Simulation summary

Q: What does r2SCAN shifted to the HSE06 gap give for monoclinic Fe2SSe3 (space group No. 6)?
A: The calculated E_onset − E_g is 0.39 eV, the threshold energy for direct absorption of 10 per micrometer is 2.11 eV, the linear absorption coefficient (direct transitions, 589 nm) is 9.2 per μm and the photovoltaic efficiency limit of a 0.5 μm film from direct optical transitions is 17.4 %.